Q: What does PBEsol+SOC give for Co₂AuAgSr₂Si₄ (space group C222)?
A: The net spin moment is 0.2 μB per atom.